Simulation summary

zinc-blende Si₀.₅Ge₀.₅ (F4̄3m, no. 216); PBE; ΔH_f 0.0 eV atom⁻¹
GeSb₂Se₄ (I4̄m2, no. 119); r2SCAN (remark: doubtful: it includes the strain energy of another functional's geometry); ΔH_f -0.1 eV atom⁻¹
α-Bi₂Mg₃; PBE; ΔH_f -0.2 eV atom⁻¹ [measured: formation enthalpy -126.8 kJ/mol]
LaLu₂O₆Y (Pm, no. 6); SevenNet-l3i5 (machine-learned potential); ΔH_f -3.5 eV atom⁻¹
BaSc2TiO6 (R32); PBE; ΔH_f -3.0 eV atom⁻¹
BaSrZr2O6 (Cmmm); revPBE (remark: doubtful: it includes the strain energy of another functional's geometry); ΔH_f -3.1 eV atom⁻¹
HfO₆Pb₂Zr (P4/mmm, no. 123); PBE; ΔH_f -2.5 eV atom⁻¹
CdZn4S5 (I-4m2); PET-MAD-S 1.6 (machine-learned potential); ΔH_f -1.0 eV atom⁻¹
MgO (Fm-3m); r²SCAN+rVV10 (remark: doubtful: it includes the strain energy of another functional's geometry); ΔH_f -3.0 eV atom⁻¹ [measured: formation enthalpy -143.9 kcal/mol (rock salt)]
F₃NiP₃Ta₂ (Cm, no. 8); r²SCAN+rVV10; ΔH_f -1.3 eV atom⁻¹
AgCuLi₂S₂ (P6̄m2, no. 187); PBE; ΔH_f -0.6 eV atom⁻¹
Nb₂O₅ (P2/m, no. 10); PBE; ΔH_f -2.6 eV atom⁻¹ [measured: formation enthalpy -454 kcal/mol, or -2.812 eV/atom (high-temperature form, 298 K)]